First-principles data

With EAM (force field), we obtain for PtCo in Pm-3m (remark: doubtful: the cell is unstable against strain in DFT) a G_VRH of 40.95 GPa, an aggregate Young's modulus Y (VRH) of 116.1 GPa, a single-crystal elastic constant C11 of 245.7 GPa, a single-crystal elastic constant C12 of 226.7 GPa and a single-crystal elastic constant C44 of 95.86 GPa. When PtCo (phase not stated) is measured, the Young's modulus is 196.13 GPa (tempered after quenching, partly ordered). With MACE-MPA-0 (machine-learned potential), we obtain for YLa in P-6m2 a G_VRH of 15.77 GPa, an aggregate Young's modulus Y (VRH) of 41.09 GPa, a single-crystal elastic constant C11 of 54.49 GPa, a single-crystal elastic constant C12 of 24.73 GPa, a single-crystal elastic constant C13 of 21.45 GPa and a single-crystal elastic constant C33 of 69.13 GPa. With PET-OMAD-S (machine-learned potential), we obtain for rock-salt GaN in Fm-3m a G_VRH of 155.0 GPa, an aggregate Young's modulus Y (VRH) of 384.7 GPa, a single-crystal elastic constant C11 of 367.2 GPa, a single-crystal elastic constant C12 of 187.5 GPa and a single-crystal elastic constant C44 of 223.3 GPa. Experimentally, GaN (P63mc) has a Young's modulus of 294 GPa. Experimentally, GaN (hexagonal, P63mc) has a shear modulus of 121 GPa (Voigt average of measured single-crystal stiffnesses). With GFN1-xTB (tight binding), we obtain for titanium in Fm-3m a G_VRH of 63.17 GPa, an aggregate Young's modulus Y (VRH) of 166.8 GPa, a single-crystal elastic constant C11 of 226.3 GPa, a single-crystal elastic constant C12 of 119.5 GPa and a single-crystal elastic constant C44 of 70.65 GPa. In the lab, Ti (P63/mmc) shows a shear modulus of 44.8 GPa (99.0% Ti). In the lab, Ti (hcp, P63/mmc) shows a Young's modulus of 110 GPa.